DFT results

[r2SCAN+rVV10 with HSE06 band edges] RbGe3As3 in Pnma, orthorhombic, Te atom occupying an As lattice site, site 4c at 0.12 0.25 0.42, in the growth that favours it most (remark: further charges may be stable): formation energy in the +1 charge state with the Fermi level at the valence band maximum = 0.53 eV, formation energy in the 0 charge state with the Fermi level at the valence band maximum = 1.44 eV, formation energy in the -1 charge state with the Fermi level at the valence band maximum = 2.23 eV
[DFT-HSE06] BaV2F12 in C2, monoclinic, (001) surface plane, top layer F, then F and F, from the bulk band edges: IP = 11.6 eV
[r2SCAN with HSE06 band edges] dysprosium sesquioxide in Ia-3, cubic, O vacancy, in the growth that favours it most: formation energy in the +2 charge state with the Fermi level at the valence band maximum = -6.58 eV, formation energy in the +1 charge state with the Fermi level at the valence band maximum = -3.61 eV, formation energy in the 0 charge state with the Fermi level at the valence band maximum = 0.55 eV, formation energy in the -1 charge state with the Fermi level at the valence band maximum = 5.83 eV, formation energy in the -2 charge state with the Fermi level at the valence band maximum = 11.65 eV
[r2SCAN with HSE06 band edges] SrNH in Pnma, Na on Sr's site, in the growth that favours it most (remark: further charges may be stable): defect formation energy at mid-gap = 0.95 eV